- monoclinic BaY₂F₈ (BYF) (C2/m): r²SCAN one-dimensional rms displacement of Ba atoms at 0 K 0.038 angstrom, one-dimensional rms displacement of Y atoms at 0 K 0.035 angstrom, one-dimensional rms displacement of F atoms at 0 K 0.063 angstrom
- Pd5InP (P4/mmm): r²SCAN one-dimensional rms displacement of Pd atoms at 0 K 0.036 angstrom, one-dimensional rms displacement of In atoms at 0 K 0.036 angstrom, one-dimensional rms displacement of P atoms at 0 K 0.046 angstrom
- orthorhombic CrAsTe (Pca2₁): r²SCAN one-dimensional rms displacement of Cr atoms at 0 K 0.042 angstrom, one-dimensional rms displacement of As atoms at 0 K 0.040 angstrom, one-dimensional rms displacement of Te atoms at 0 K 0.035 angstrom
- KGeH (P21/m): r²SCAN+rVV10 one-dimensional rms displacement of K atoms at 0 K 0.066 angstrom, one-dimensional rms displacement of Ge atoms at 0 K 0.050 angstrom, one-dimensional rms displacement of H atoms at 0 K 0.146 angstrom
- orthorhombic Ba₂MnS₃ (Pnma): r²SCAN+rVV10 one-dimensional rms displacement of Ba atoms at 0 K 0.039 angstrom, one-dimensional rms displacement of Mn atoms at 0 K 0.047 angstrom, one-dimensional rms displacement of S atoms at 0 K 0.054 angstrom
- orthorhombic La₂Rh₃Sn₅ (Ibam): r²SCAN one-dimensional rms displacement of La atoms at 0 K 0.038 angstrom, one-dimensional rms displacement of Rh atoms at 0 K 0.039 angstrom, one-dimensional rms displacement of Sn atoms at 0 K 0.037 angstrom
- alpha-silver gallium oxide: r²SCAN one-dimensional rms displacement of Ag atoms at 0 K 0.039 angstrom, one-dimensional rms displacement of Ga atoms at 0 K 0.036 angstrom, one-dimensional rms displacement of O atoms at 0 K 0.051 angstrom
- orthorhombic BaYAgS₃ (Cmcm): r²SCAN one-dimensional rms displacement of Ag atoms at 0 K 0.045 angstrom, one-dimensional rms displacement of Ba atoms at 0 K 0.043 angstrom, one-dimensional rms displacement of Y atoms at 0 K 0.040 angstrom, one-dimensional rms displacement of S atoms at 0 K 0.053 angstrom
- cubic Na₆O(SO₄)₂ (Fm3̄m): r²SCAN one-dimensional rms displacement of Na atoms at 0 K 0.065 angstrom, one-dimensional rms displacement of S atoms at 0 K 0.044 angstrom, one-dimensional rms displacement of O atoms at 0 K 0.065 angstrom
- Ac4O2S3F2 (P-3m1): r²SCAN one-dimensional rms displacement of Ac atoms at 0 K 0.030 angstrom, one-dimensional rms displacement of O atoms at 0 K 0.060 angstrom, one-dimensional rms displacement of S atoms at 0 K 0.053 angstrom, one-dimensional rms displacement of F atoms at 0 K 0.062 angstrom
- tetragonal MnTiGeO₆ (P4₂nm): r²SCAN+U one-dimensional rms displacement of Mn atoms at 0 K 0.034 angstrom, one-dimensional rms displacement of Ti atoms at 0 K 0.038 angstrom, one-dimensional rms displacement of Ge atoms at 0 K 0.033 angstrom, one-dimensional rms displacement of O atoms at 0 K 0.051 angstrom
- hexagonal BaZrSi₃O₉ (barium zirconium silicate) (P6̄c2): r²SCAN one-dimensional rms displacement of Ba atoms at 0 K 0.042 angstrom, one-dimensional rms displacement of Zr atoms at 0 K 0.034 angstrom, one-dimensional rms displacement of Si atoms at 0 K 0.041 angstrom, one-dimensional rms displacement of O atoms at 0 K 0.059 angstrom
- tetragonal ScGeSbO₆ (P4₂nm): r²SCAN one-dimensional rms displacement of Sc atoms at 0 K 0.040 angstrom, one-dimensional rms displacement of Ge atoms at 0 K 0.033 angstrom, one-dimensional rms displacement of Sb atoms at 0 K 0.028 angstrom, one-dimensional rms displacement of O atoms at 0 K 0.052 angstrom
- Ca5Mn4O9 (Cm): r²SCAN+U one-dimensional rms displacement of Ca atoms at 0 K 0.044 angstrom, one-dimensional rms displacement of Mn atoms at 0 K 0.046 angstrom, one-dimensional rms displacement of O atoms at 0 K 0.058 angstrom
- rhombohedral ZnInGaO₄ (indium gallium zinc oxide) (R3m): r²SCAN one-dimensional rms displacement of Zn atoms at 0 K 0.041 angstrom, one-dimensional rms displacement of In atoms at 0 K 0.033 angstrom, one-dimensional rms displacement of Ga atoms at 0 K 0.035 angstrom, one-dimensional rms displacement of O atoms at 0 K 0.053 angstrom
- monoclinic CaYP₇O₂₀ (C2/c): r²SCAN one-dimensional rms displacement of Ca atoms at 0 K 0.049 angstrom, one-dimensional rms displacement of Y atoms at 0 K 0.038 angstrom, one-dimensional rms displacement of P atoms at 0 K 0.045 angstrom, one-dimensional rms displacement of O atoms at 0 K 0.068 angstrom
- orthorhombic Dy₂SnS₅ (Pbam): r²SCAN one-dimensional rms displacement of Dy atoms at 0 K 0.034 angstrom, one-dimensional rms displacement of Sn atoms at 0 K 0.036 angstrom, one-dimensional rms displacement of S atoms at 0 K 0.049 angstrom
- orthorhombic BaGa₂B₂O₇ (Cmcm): r²SCAN one-dimensional rms displacement of Ba atoms at 0 K 0.038 angstrom, one-dimensional rms displacement of Ga atoms at 0 K 0.038 angstrom, one-dimensional rms displacement of B atoms at 0 K 0.054 angstrom, one-dimensional rms displacement of O atoms at 0 K 0.059 angstrom
- CdSiP2 (I-42d): r²SCAN one-dimensional rms displacement of Cd atoms at 0 K 0.044 angstrom, one-dimensional rms displacement of Si atoms at 0 K 0.048 angstrom, one-dimensional rms displacement of P atoms at 0 K 0.048 angstrom
- anti-Ruddlesden–Popper Ca₄Bi₂O: r²SCAN+rVV10 one-dimensional rms displacement of Ca atoms at 0 K 0.054 angstrom, one-dimensional rms displacement of Bi atoms at 0 K 0.035 angstrom, one-dimensional rms displacement of O atoms at 0 K 0.074 angstrom
- CsAgTeS3 (P21/c): r²SCAN+rVV10 one-dimensional rms displacement of Cs atoms at 0 K 0.051 angstrom, one-dimensional rms displacement of Ag atoms at 0 K 0.053 angstrom, one-dimensional rms displacement of Te atoms at 0 K 0.042 angstrom, one-dimensional rms displacement of S atoms at 0 K 0.059 angstrom
- X1-yttrium monosilicate: r²SCAN one-dimensional rms displacement of Y atoms at 0 K 0.035 angstrom, one-dimensional rms displacement of Si atoms at 0 K 0.040 angstrom, one-dimensional rms displacement of O atoms at 0 K 0.056 angstrom
- hexagonal Dy₃NiAlS₇ (P6₃): r²SCAN one-dimensional rms displacement of Dy atoms at 0 K 0.036 angstrom, one-dimensional rms displacement of Ni atoms at 0 K 0.046 angstrom, one-dimensional rms displacement of Al atoms at 0 K 0.050 angstrom, one-dimensional rms displacement of S atoms at 0 K 0.050 angstrom
- monoclinic CrPS₄ (chromium thiophosphate) (C2/m): r²SCAN+rVV10 one-dimensional rms displacement of Cr atoms at 0 K 0.044 angstrom, one-dimensional rms displacement of P atoms at 0 K 0.047 angstrom, one-dimensional rms displacement of S atoms at 0 K 0.053 angstrom
- monoclinic La₃YFe₄O₁₂ (Pm): r²SCAN+U one-dimensional rms displacement of La atoms at 0 K 0.033 angstrom, one-dimensional rms displacement of Y atoms at 0 K 0.038 angstrom, one-dimensional rms displacement of Fe atoms at 0 K 0.038 angstrom, one-dimensional rms displacement of O atoms at 0 K 0.057 angstrom
- tetragonal HgBeSe₂ (I4̄2d): r²SCAN one-dimensional rms displacement of Hg atoms at 0 K 0.043 angstrom, one-dimensional rms displacement of Be atoms at 0 K 0.070 angstrom, one-dimensional rms displacement of Se atoms at 0 K 0.042 angstrom
- Ti2Pt2InBi (I-42d): r²SCAN one-dimensional rms displacement of Ti atoms at 0 K 0.042 angstrom, one-dimensional rms displacement of Pt atoms at 0 K 0.030 angstrom, one-dimensional rms displacement of In atoms at 0 K 0.035 angstrom, one-dimensional rms displacement of Bi atoms at 0 K 0.030 angstrom
- CaYAsSe (R3m): r²SCAN+rVV10 one-dimensional rms displacement of Ca atoms at 0 K 0.050 angstrom, one-dimensional rms displacement of Y atoms at 0 K 0.039 angstrom, one-dimensional rms displacement of As atoms at 0 K 0.040 angstrom, one-dimensional rms displacement of Se atoms at 0 K 0.042 angstrom
- hexagonal ScFe₆Sn₆ (P6/mmm): r²SCAN one-dimensional rms displacement of Sc atoms at 0 K 0.050 angstrom, one-dimensional rms displacement of Fe atoms at 0 K 0.042 angstrom, one-dimensional rms displacement of Sn atoms at 0 K 0.035 angstrom
- Ba3NiTa2O9 (P-3m1): r²SCAN+U one-dimensional rms displacement of Ba atoms at 0 K 0.035 angstrom, one-dimensional rms displacement of Ni atoms at 0 K 0.039 angstrom, one-dimensional rms displacement of Ta atoms at 0 K 0.026 angstrom, one-dimensional rms displacement of O atoms at 0 K 0.057 angstrom
- orthorhombic ordered TiGe₁.₅Si₀.₅ (Pmma): r²SCAN one-dimensional rms displacement of Ti atoms at 0 K 0.040 angstrom, one-dimensional rms displacement of Ge atoms at 0 K 0.039 angstrom, one-dimensional rms displacement of Si atoms at 0 K 0.048 angstrom
- rhombohedral ZnMnCr₂O₆ (R3): r²SCAN+U one-dimensional rms displacement of Zn atoms at 0 K 0.041 angstrom, one-dimensional rms displacement of Mn atoms at 0 K 0.033 angstrom, one-dimensional rms displacement of Cr atoms at 0 K 0.035 angstrom, one-dimensional rms displacement of O atoms at 0 K 0.050 angstrom